Computed values

When a surface Hf atom (bonded to 6 O, and to O of the adsorbate; 1.8 Å below the adsorbate-free surface's top heavy atom) beside the adsorbed product of the step (O)2Hf(C5H5)(NMe2)* + H2O → (O)2Hf(C5H5)(OH)* + HNMe2 (earlier: HfCp(NMe2)3 binds at O-H and loses NMe2 as HNMe2, then the grafted group loses NMe2 as HNMe2 to another O-H) on hydroxylated monoclinic HfO2(-111), with 2.3 terminal OH and 2.3 bridging OH per nm² (coverage 0.76 per nm²) is calculated with PBEsol ΔSCF on r2SCAN+rVV10 geometries (remark: its lab check passed, but had no case like this; its calibration, in a metal, may not carry over; the product may have lower forms; less sure for a transition metal in a compound), the Hf 4f7/2 binding energy (referenced to the vacuum level of the adsorbate-free surface, calibrated to one measured line) is 21.05 eV.